MgZn4SeTe4 (Imm2), +1.2% uniaxial strain along [001]
functional: DFT (r2SCAN)
V/N: 28.4 A^3/atom